Computed values

Task: estimate the r²SCAN result for the (0001) surface of Na3AlO2 in P-3m1.
Answer: surface energy 0.34 J m-2

Task: estimate the HSE06 result for TlCa₅Ge₉O₂₄ in #1.
Answer: total magnetic moment per atom 0.00 Bohr magnetons per atom

Task: estimate the r²SCAN result for Na₂MgSnSi₄O₁₂ in #13.
Answer: shear modulus 66 GPa and elastic modulus 164 GPa

Task: estimate the r²SCAN result for Ir₅Zn₂SiB₂ in #127.
Answer: total magnetic moment per atom 0.00 Bohr magnetons per atom

Task: estimate the r2SCAN+rVV10 result for Pr₇SBr₁₂ in #148 (remark: 4f moments left out).
Answer: total magnetic moment per atom 0.00 Bohr magnetons per atom

Q: What does r²SCAN give for Zn7Ga14Ge10N32 in Pm?
A: The shear modulus is 105 GPa and the elastic modulus is 265 GPa.

Q: What does r²SCAN give for HfMnP in Pnma?
A: The E_form is -1.04 eV per atom.

Q: What does r²SCAN give for LiSc6HfTa2C6Cl6 in C2/m?
A: The E_form is -1.56 eV per atom.

Q: What does HSE06 give for Se₅S in #1?
A: The theoretical smallest direct gap is 2.34 eV and the theoretical E_gap with SO coupling is 2.06 eV.

Measurements on Cu2Se (berzelianite, cubic, Fm-3m) find a density of 6.71 g/cm³ (specific gravity of mineral). Measurements on Cu2Se (phase not stated) find a cohesive energy of 3.34 eV per atom (heats of formation).
Task: estimate the r²SCAN result for copper(I) selenide (Cu₂Se) in #15.
Answer: crystallographic density D_x 6.26 g/cm3, ΔE vs. competing phases 140 meV/atom, E_coh 3.46 eV per atom and N(E_F) 0.02 per eV per atom

Task: estimate the r²SCAN result for V₅Ni₂Ru in #123.
Answer: E_form -0.17 eV per atom

Q: What does r2SCANh give for PbY₈Ta₃O₂₁ in #5?
A: The theoretical band gap is 1.93 eV.

Q: What does r²SCAN give for WMnIr₂ in #123?
A: The E_form is -0.38 eV per atom.

Task: estimate the HSE06 result for In3Al3SiS8 in P-1.
Answer: theoretical smallest direct gap 2.45 eV

Task: estimate the r2SCAN, against HSE06's band edges result for hydrogen at an interstitial site in ordered Ga₀.₅Al₀.₅Sb in #160.
Answer: donor level below the CBM 0.49 eV, acceptor ionization energy 0.50 eV, deepest defect transition level, from the nearer of the VBM and CBM 0.49 eV and formation energy of interstitial H⁺ with the Fermi level at the valence band maximum 1.43 eV

Q: What does r²SCAN give for the (0 1 0) surface of Pd₁₆B₃ in #15 (remark: on (010), C next to Pd, O to B and Pd)?
A: The adsorption energy ΔE_ads of CO₂ dissociated into neighboring fragments, calculated with r2SCAN is -0.75 eV.

Q: What does r²SCAN give for Pd₃PtSb₄ in #194?
A: The E_form is -0.43 eV per atom.

Q: What does HSE06 give for SnSi₂O₆ in #15?
A: The E_form is -2.46 eV per atom.

Task: estimate the r²SCAN result for Zn₄PSe₂I in #121.
Answer: total magnetic moment per atom 0.00 Bohr magnetons per atom

Task: estimate the DD-r2SCANH with spin-orbit coupling result for Hg₅Cd₁₂GeSe₆S₁₂ in #1.
Answer: theoretical band gap 1.91 eV

Task: estimate the r²SCAN result for the (0 0 1) surface of La₂Pd₆Si in #71.
Answer: surface energy 1.34 J m-2

Task: estimate the r2SCAN+rVV10 result for Sr₃Th₆Sn₂Bi₃Sb₄ in #157.
Answer: average vacancy-set energy 2.90 eV

Q: What does r2SCAN+rVV10 give for potassium trichlorostannate (KSnCl₃) in #62?
A: The total magnetic moment per atom is 0.00 Bohr magnetons per atom.

Q: What does G₀W₀@r2SCAN (with r2SCAN's spin-orbit coupling added) give for Cs₂Cd₂O₃ in #12?
A: The theoretical E_g^dir (G0W0+SOC) is 2.61 eV and the theoretical direct QP gap minus fundamental QP gap (G_0W_0, SOC included) is 0.00 eV.

Q: What does GGA-PBEsol give for the (01-15) surface of Y2CdGa3Ge in P-3m1?
A: The surface energy is 1.00 J m-2.

Q: What does HSE06 give for KAl₇Si₂F₃₀ in #166?
A: The theoretical smallest direct gap is 9.30 eV.

Q: What does r²SCAN give for AgPSe in #62?
A: The total magnetic moment per atom is 0.00 Bohr magnetons per atom.

Task: estimate the r²SCAN result for Lu₃BiO₆ in #206.
Answer: crystallographic density D_x 9.40 g/cm3, ΔE vs. competing phases 42 meV/atom and E_coh 6.41 eV per atom

Task: estimate the r²SCAN result for the (3 0 1) surface of ScNiAl in #74 (no spin).
Answer: work function 3.58 eV

Task: estimate the r²SCAN result for LiCr₂N₃ in #164.
Answer: E_form -0.65 eV per atom

Q: What does r²SCAN give for the (0 6 1) surface of YCoSi₂ in #63 (no spin)?
A: The work function is 3.96 eV.

Q: What does r²SCAN give for RbBa₄Nb₁₃O₂₂ in #107?
A: The shear modulus is 92 GPa and the elastic modulus is 233 GPa.